We ran PET-OMAD-S (machine-learned potential) on Ti3Nb3Si4 (Amm2) and found that its bulk modulus is 159 GPa.
When MoRu3Cu2 intermetallic (P4/mmm) is calculated with PBEsol, the bulk modulus is 252 GPa.
We ran HSE06 on CaNiRuSi2 (calcium nickel ruthenium silicide) (I-4m2) and found that its bulk modulus is 125 GPa.
We ran HISS on Ti4ZnPd intermetallic (Cmmm) and found that its bulk modulus is 145 GPa.
When In5GaS8 (indium gallium sulfide) (I-4) is calculated with HSE06, the bulk modulus is 43 GPa.
When SrMgZnGa2 intermetallic (I-4m2) is calculated with PET-OMat-S (machine-learned potential), the bulk modulus is 41 GPa.
We ran PBEsol on In6P3As2Sb (P-4m2) and found that its bulk modulus is 58 GPa.
When ScTi2N (Cmmm) is calculated with PBEsol, the bulk modulus is 125 GPa.
We ran PBEsol on TaWN (tantalum tungsten nitride) (P4/nmm) and found that its bulk modulus is 344 GPa.
We ran BEEF-vdW on In4AsPSb2 (Cm) and found that its bulk modulus is 41 GPa.
We ran MACE-MPA-0 (machine-learned potential) on BaY2Se3 (barium yttrium selenide) (P-3m1) and found that its bulk modulus is 60 GPa.
When RbCs4AuP2 (rubidium cesium gold phosphide) (R-3m) is calculated with PET-MAD-S 1.6+D3(BJ) (machine-learned potential), the bulk modulus is 17 GPa.
When CuAgSb (copper silver antimonide) (P4/nmm) is calculated with HSE06, the bulk modulus is 83 GPa.
We ran MACE-MPA-0 (machine-learned potential) on BaCa2O3 (barium calcium oxide) (Immm) and found that its bulk modulus is 79 GPa.
We ran PET-OMat-S (machine-learned potential) on ScZr4NbSi4 (scandium zirconium niobium silicide) (P4/m) and found that its bulk modulus is 130 GPa.
We ran BEEF-vdW on MgRhCuSn intermetallic (F-43m) and found that its bulk modulus is 106 GPa.
We ran HISS on In2SbS (P4/mmm) and found that its bulk modulus is 66 GPa.
We ran r2SCAN on AgCuFe2O4 (silver copper iron oxide) (P-6m2) (remark: doubtful: it relaxed to a cell whose proportions differ from the given one's by over 8%) and found that its bulk modulus is 155 GPa.
We ran PBEsol on Ag2SiTe3 (Imm2) and found that its bulk modulus is 50 GPa.
When gallium(III) antimonide is calculated with AFQMC, the bulk modulus is 71 GPa. Experiment gives it a bulk modulus of 56 GPa (polycrystal, 298 K).
We ran PET-OMat-S+D3(BJ) (machine-learned potential) on LiTiRuAs (lithium titanium ruthenium arsenide) (F-43m) and found that its bulk modulus is 162 GPa.
We ran PBEsol on CsGaNH (P3m1) and found that its bulk modulus is 64 GPa.
When CaLaPdZn2 intermetallic (Imm2) is calculated with HSEsol, the bulk modulus is 59 GPa.
We ran SevenNet-l3i5 (machine-learned potential) on Sc3HfSb2C2 (P3m1) and found that its bulk modulus is 104 GPa.